Computed values

We ran DFT (LDA) on Pb4SnS5 (R-3m, No. 166) and found that its computed occupied-unoccupied gap is 0.154 eV.
We ran MEAM (force field) on Co2NiAl (I4/mmm, No. 139) and found that its volume is 12 Å^3/atom.
We ran SevenNet-0 (machine-learned potential) on H4Pb2CuO4Br2 (P4mm) and found that its volume is 16 Å^3/atom.
We ran DFT-PBEsol on a neutral Al vacancy (site 1 of 2) in GaAl3N4 (P-42m) (under -3% of biaxial strain in the (001) plane, 32-atom cell) and found that its average nearest-neighbor outward relaxation at the defect site is 0.172 Å and its maximum host-atom displacement is 0.173 Å.
When Al3InGa2P2Sb4 (C2, No. 5) is calculated with PET-MAD-S 1.6 (machine-learned potential), the bulk modulus K is 57 GPa.
When Mn substituting for Ni in NiSi2 (Fm-3m) (1 in 8) is calculated with DFT (LDA), the lattice constant a is 5.339 Å, the mean dopant–neighbour distance over the 8 closest atoms is 2.272 Å and the lattice volume change on a per-atom basis is -1.067 %.
When the (111) surface of Ni (5.9 Å film) is calculated with revPBE (remark: doubtful: it includes the strain energy of another functional's geometry), the γ_surf is 1.7 J/m2. In the lab, Ni (Fm-3m) shows a mean surface energy of 1.86 J/m² (in ultra high vacuum or helium).
When ordered Al0.25In0.75 (Pm-3m, No. 221) is calculated with DFT-PBEsol, the theoretical density is 6.609 g/cm3, the average nearest-neighbor distance ⟨dNN⟩ is 3.207 Å, the lattice constant a is 4.536 Å, the mean interatomic distance between aluminum and its 12 nearest neighbouring atoms is 3.207 Å and the mean interatomic distance between indium and its 12 nearest neighbouring atoms is 3.207 Å.
When the (101) surface of KAlTe2 (I4/mcm, No. 140) (8.0 Å film) is calculated with DFT (LDA), the computed bandgap energy is 1.9 eV.
When InTiF4 (P-43m, No. 215) is calculated with SevenNet-l3i5 (machine-learned potential), the Hill shear modulus is 3.48 GPa, the isotropic Young's modulus in the Voigt–Reuss–Hill (VRH) scheme is 9.60 GPa, the elastic stiffness coefficient c11 is 15.25 GPa, the elastic stiffness coefficient c12 is 12.46 GPa and the elastic stiffness coefficient c44 is 6.30 GPa.
We ran revPBE on the (100) surface of ordered Zr0.5Hf0.5O2 (I-4m2, No. 119) (4.0 Å film) and found that its EA is 2.6 eV.
We ran DFT-PBEsol on the (11-20) surface of RuCuAl4 (R-3m, No. 166) (8.2 Å film) and found that its γ_surf is 1.5 J/m2.
We ran DFT-PBEsol on Ga substituting for Co in CoRh2O4 (I41/amd) (1 in 4) and found that its substitution energy is -1.4 eV.
When CoCu2 (I4/mmm, No. 139) is calculated with PET-OMat-S (machine-learned potential), the ΔHf is 0.1 eV/atom.
We ran PET-OMat-S+D3(BJ) (machine-learned potential) on a neutral Na vacancy in NaBr (R-3m, No. 166) (under +1.5% of biaxial strain in the (111) plane, 32-atom cell, Br-rich) and found that its ΔEf is -0.2 eV.
When the (0001) surface of hexagonal Na3Sb (9.5 Å film) is calculated with SCAN, the ionization potential (IP) is 2.9 eV. Experimentally, Na3Sb (P63/mmc) has an ionisation energy of 3.1 eV (film, effective photoemission threshold of photocathode).
We ran DFT-PBEsol on the (100) surface of Bi2O2S (I4/mmm, No. 139) (7.6 Å film) and found that its ionization potential (IP) is 5.0 eV.
When PtAuMg6 (P-6m2, No. 187) is calculated with PET-MAD-S 1.6 (machine-learned potential), the Hill shear modulus is 25.39 GPa, the isotropic Young's modulus in the Voigt–Reuss–Hill (VRH) scheme is 67.48 GPa and the maximum zone-centre vibrational frequency of the computational cell is 356.5 cm^-1.
When AgCuIn4 (I422, No. 97) is calculated with PET-OMAD-S (machine-learned potential), the ΔHf is 0.0 eV/atom.
When La2PtAu (Amm2, No. 38) is calculated with optB88-vdW, the ΔHf is -1.0 eV/atom.
We ran DFT-PBEsol on the (100) surface of SiO2 (P2_1, No. 4) (13.1 Å film) and found that its ionization potential (IP) is 6.5 eV. When SiO2 (amorphous) is measured, the ionisation energy is 9.4 eV.
When Al5In3Ga4As12 (P1, No. 1) is calculated with DFT-r2SCAN (remark: doubtful: it includes the strain energy of another functional's geometry), the enthalpy of mixing ΔH_mix from the Cm end members In2GaAs3 and Al2GaAs3 is 4.008 meV per atom.
When the (11-20) surface of Sn2SiGe3 (P3m1, No. 156) (8.5 Å film, hydrogen-capped) is calculated with DFT-PBE, the slab thickness between the outermost non-H nuclei is 6.552 Å and the d_min (non-H atoms only) is 2.438 Å.
We ran PET-MAD-S 1.6 (machine-learned potential) on Si7Ge2C2Sn3 (Cm, No. 8) and found that its volume is 20 Å^3/atom.